{"compound": "RbPbCl3", "space_group": "R-3", "method": "r²SCAN+rVV10", "volume [Å³ per atom]": 35.3}